Simulation summary

Formula, System, Theory, Remark, Result
gas-phase oxidative addition Rh(acac)(CO) + N2H4 → Rh(acac)(NH2)2(CO), acac: acetylacetonate, ωB97X-D3(BJ), -, "N-N distance (broken bond, in the product) 3.15 Å; N-N Mayer bond order (broken bond, in the product) 0.07; Rh-N distance (shorter new bond in the product) 1.93 Å; Rh-N Mayer bond order (shorter new bond in the product) 1.11; Rh-N distance (longer new bond in the product) 1.98 Å; Rh-N Mayer bond order (longer new bond in the product) 1.09"
the transition state of the gas-phase oxidative addition RhCl(CO)2 + N2H4 → Rh(NH2)2Cl(CO)2, singlet path, ωB97X-D3(BJ), spin-contaminated, N-N distance (breaking bond) 2.05 Å; N-N Mayer bond order (breaking bond) 0.55; Rh-N distance (shorter forming bond) 1.98 Å; Rh-N Mayer bond order (shorter forming bond) 0.67; Rh-N distance (longer forming bond) 2.21 Å; Rh-N Mayer bond order (longer forming bond) 0.56
gaseous N2H, name: diazenyl radical, ωB97X-D3(BJ), the neutral has a lower form, N-N distance 1.168 Å; N-H bond length 1.053 Å; H-N-N angle 117 degrees
reactant-complex minimum on the gas-phase potential energy surface for the oxidative addition RhCl(CO)2 + N2H4 → Rh(NH2)2Cl(CO)2, singlet state, ωB97X-D3(BJ), -, N-N distance (bond that the reaction breaks) 1.44 Å; N-N Mayer bond order (bond that the reaction breaks) 1.08; Rh-N distance (shorter bond that the reaction forms) 2.13 Å; Rh-N Mayer bond order (shorter bond that the reaction forms) 0.41; Rh-N distance (longer bond that the reaction forms) 2.97 Å; Rh-N Mayer bond order (longer bond that the reaction forms) 0.03